At the rev-vdW-DF2 level, the TiCuAl2 (110) surface in No. 123 (thickness t = 6.0 Å) shows an electronic density of states near the Fermi level (within about 0.2 eV) of 0.779 states/eV per atom.